First-principles data

HgB2SnO6 (R-3, rhombohedral) by TPSS (remark: doubtful: it includes the strain energy of another functional's geometry) -> formation enthalpy -1.77 eV/atom
MgSc2Hf (P4/mmm, tetragonal), V_Sc (q = 0), 48-atom supercell by r2SCAN -> DOS near EF (about ±0.4 eV) 0.974 states/eV per atom
TaNb2 (I4/mmm, tetragonal) by PBEsol+DMFT -> computed band-gap energy 0.00 eV
AgCuHgGeSe4 (I-4), neutral Cu vacancy, 32-atom cell, from the pure elements by HSE06 (remark: doubtful: it includes the strain energy of another functional's geometry) -> E_form 1.22 eV